Task: estimate the rev-vdW-DF2 result for monoclinic BaSb2O4 in C2/m.
Answer: mean atomic volume 21 Å³/atom

Q: What does PET-OMAD-S (machine-learned potential) give for tetragonal ScHfIr2 in I4/mmm?
A: The mean atomic volume is 17 Å³/atom.

Q: What does EAM (force field) give for monoclinic Mg4Pd3Cu in C2/m?
A: The mean atomic volume is 18 Å³/atom.

Task: estimate the PBEsol result for triclinic Ag3Zn4Al4 in P-1.
Answer: mean atomic volume 16 Å³/atom